LDA (VWN) gives CdGeS₂ (P4/mmm) a D(E) averaged from about 0.2 eV below to about 0.2 eV above E_F of 0.084 states/eV per atom.
LDA gives AuBrPSb (P3m1) (under 1 GPa pressure) a D(E) averaged from about 0.2 eV below to about 0.2 eV above E_F of 0.379 states/eV per atom.
SCAN predicts that MoN₂Zr (P4/mmm) (keeping the HfZrN₂ lattice) has a D(E) averaged from about 0.2 eV below to about 0.2 eV above E_F of 0.709 states/eV per atom and an average Fermi velocity of 4.589 10⁵ m/s.
PBE gives TiTaCAl (R3m) (-3% uniaxial strain along [11-20]) a D(E) averaged from about 0.2 eV below to about 0.2 eV above E_F of 0.322 states/eV per atom, an average Fermi velocity of 3.477 10⁵ m/s, an energy difference ΔE with respect to the unstrained lattice of 12.39 meV/atom and a uniaxial tensile stress (negative in compression) of -9.258 GPa.
PBE gives AgNiAsCl (R3m) (-0.8% biaxial strain in the (0001) plane) a D(E) averaged from about 0.2 eV below to about 0.2 eV above E_F of 0.619 states/eV per atom, an average Fermi velocity of 3.231 10⁵ m/s, an energy difference ΔE with respect to the unstrained lattice of 0.543 meV/atom and an average of the two in-plane principal stresses (tension taken as positive) of -0.524 GPa.
r2SCAN gives FeMn₂Ni₄Pt (Pmm2) (ε_biax = +3% in the (010) plane, all other strains zero) a D(E) averaged from about 0.2 eV below to about 0.2 eV above E_F of 0.581 states/eV per atom, an electron spin polarization in an energy window around E_F of -45.11 % and a highest spin moment of any atom of 3.731 Bohr magnetons.
revPBE gives Co2ZrSi6 (P-3m1) a D(E) averaged from about 0.2 eV below to about 0.2 eV above E_F of 0.310 states/eV per atom.
PBE+D3(BJ) predicts that BaPb₂S₆Sr (I4̄2m) (remark: doubtful) has a D(E) averaged from about 0.2 eV below to about 0.2 eV above E_F of 0.046 states/eV per atom.
PW91 predicts that cubic O₃SrV (+1% (111) biaxial strain) has a D(E) averaged from about 0.2 eV below to about 0.2 eV above E_F of 0.324 states/eV per atom and a highest spin moment of any atom of 0.000 Bohr magnetons.
PBE gives AuBiSSe (R3m) a D(E) averaged from about 0.2 eV below to about 0.2 eV above E_F of 0.164 states/eV per atom and an average Fermi velocity of 4.981 10⁵ m/s.
PBEsol predicts that B2 MgLu (Pm-3m) has a D(E) averaged from about 0.2 eV below to about 0.2 eV above E_F of 1.121 states/eV per atom and an average Fermi velocity of 3.817 10⁵ m/s.
LDA gives Ni2In-type Fe₂Ge a D(E) averaged from about 0.2 eV below to about 0.2 eV above E_F of 0.950 states/eV per atom, an electron spin polarization in an energy window around E_F of -40.12 % and a highest spin moment of any atom of 2.478 Bohr magnetons.
LDA predicts that tetragonal CsO₂ (I4/mmm) (ε_biax = -3.6% in the (001) plane, all other strains zero) has a D(E) averaged from about 0.2 eV below to about 0.2 eV above E_F of 1.993 states/eV per atom, an average Fermi velocity of 1.150 10⁵ m/s, an energy difference ΔE with respect to the unstrained lattice of 16.27 meV/atom and an average of the two in-plane principal stresses (tension taken as positive) of -3.891 GPa.
vdW-DF-cx gives AgAuZn₂ (Fm3̄m) a D(E) averaged from about 0.2 eV below to about 0.2 eV above E_F of 0.237 states/eV per atom, an average Fermi velocity of 14.27 10⁵ m/s, a G_Hill of 25.99 GPa, a VRH Young's modulus of 72.95 GPa, a single-crystal elastic constant C11 of 133.0 GPa and a single-crystal elastic constant C12 of 121.9 GPa.
PBEsol gives TaMoRu3Co3 (P4mm) a D(E) averaged from about 0.2 eV below to about 0.2 eV above E_F of 0.876 states/eV per atom.
PBE gives BaCd₂Sb₂ (P3̄m1) (remark: doubtful) a D(E) averaged from about 0.2 eV below to about 0.2 eV above E_F of 0.043 states/eV per atom.